## Sc6PAs5 [C2/m], (010) surface, 17.1 Å film
HISS results
density of states within about 0.2 eV of the Fermi level: 0.109 states/eV per atom

## Sc$_{3}$Si$_{2}$ [#127], substitutional As on the Si site ($\mathrm{As_{Si}}$), 1 of 12 replaced
DFT (LDA) results
remark: doubtful: it includes the strain energy of another functional's geometry
substitution energy: -1.10 eV